Formula & Symmetry & Functional & Hole eff. mass (directional harmonic avg.) [m_0] & G$_{VRH}$ [GPa] & Young's modulus (Voigt–Reuss–Hill average) [GPa] & Elastic tensor component C$_{11}$ [GPa] & Elastic tensor component C$_{12}$ [GPa] \\
\hline
Y$_{2}$ScInN$_{4}$ & R3m, #160 & PBEsol & 0.421 & 108.1 & 270.3 & 343.7 & 107.7 \\